Simulation summary

Crystal & Space group & Case & Method & Remark & Electron effective mass m* [m₀] & measured \\
\hline
GaAl2As3 & Imm2 & at 3 GPa & DFT (LDA) & doubtful & 0.31 & - \\
H4FeNiO4 & P2/m & - & r²SCAN+rVV10 & doubtful & 1.93 & - \\
La2YAlO6 & P4/mmm & - & DFT-PBE & - & 0.66 & - \\
beta-GaN & - & - & DFT-PBEsol & - & 0.16 & electron mass = 0.15 m_e (zincblende) \\
Rb2Ni3S4 & Fmmm & -1.5% uniaxial strain along [010] & DFT-PBEsol & - & 1.05 & - \\
ordered Hf0.25Zr0.75O2 & P-4m2 & +3% biaxial strain in the (001) plane & DFT-PBEsol & - & 0.76 & - \\
ScInSiGeO7 & P1 & +1.2% biaxial strain in the (001) plane & DFT-PBEsol & - & 0.43 & - \\
La2YLuO6 & P21/c & - & DFT-PBE & - & 2.32 & - \\